Simulation summary

Within DFT-r2SCAN, amorphous Co82Zr18 (remark: a learned potential made the glass) is found to have a density of 8.36 g/cm³.

Within r2SCAN+rVV10, amorphous Ge25Sb25Se28Te22 (remark: a learned potential made the glass) is found to have a density of 5.347 g/cm³, a Young's modulus (Y) of 24.074 GPa, an average coordination number of 2.827, an average bond length of 2.662 Å and a formation energy per atom of -0.053 eV atom⁻¹.

Within r2SCAN+rVV10, amorphous As8Ge14Se78 (remark: a learned potential made the glass) is found to have a density of 4.180 g/cm³, a Young's modulus (Y) of 12.996 GPa, an average coordination number of 2.370, an average bond length of 2.383 Å and a formation energy per atom of -0.067 eV atom⁻¹.

amorphous Ta0.76Ti0.14Si0.1O2.38 was studied in r2SCAN+rVV10 (remark: a learned potential made the glass), where its density equals 6.70 g/cm³.

amorphous Sn0.65In0.28Ga0.07O1.825 was studied in r2SCAN+rVV10 (remark: a learned potential made the glass), where its density equals 6.57 g/cm³.

amorphous La0.52Si0.48OxNy (N/(N+O) = 0.32) was studied in a learned potential, where its density equals 4.922 g/cm³, its number density equals 68.147 atoms/nm³ and its ⟨CN_cation⟩ equals 5.632.

amorphous Si92Ti8 oxide was studied in a learned potential, where its density equals 2.200 g/cm³, its number density equals 64.465 atoms/nm³ and its ⟨CN_cation⟩ equals 4.015.

amorphous Ge14Se56Te30 was studied in r2SCAN+rVV10 (remark: a learned potential made the glass), where its density equals 4.718 g/cm³, its Young's modulus (Y) equals 15.058 GPa, its average coordination number equals 2.353, its average bond length equals 2.495 Å and its formation energy per atom equals -0.033 eV atom⁻¹.

amorphous La36Hf35Ta29 oxide was studied in r2SCAN+rVV10 (remark: a learned potential made the glass), where its density equals 7.746 g/cm³, its Young's modulus (Y) equals 95.346 GPa, its ⟨CN_cation⟩ equals 6.424, its average bond length equals 2.233 Å and its formation energy per atom equals -3.552 eV atom⁻¹.

amorphous Si0.75La0.25OxNy (N/(N+O) = 0.67) was studied in r2SCAN+rVV10 (remark: a learned potential made the glass), where its density equals 4.10 g/cm³.

amorphous Y0.59Si0.41O1.705 was studied in r2SCAN+rVV10 (remark: a learned potential made the glass), where its density equals 4.23 g/cm³.

amorphous Si0.55Y0.3La0.15OxNy (N/(N+O) = 0.36) was studied in a learned potential, where its density equals 4.228 g/cm³, its number density equals 74.158 atoms/nm³ and its ⟨CN_cation⟩ equals 5.243.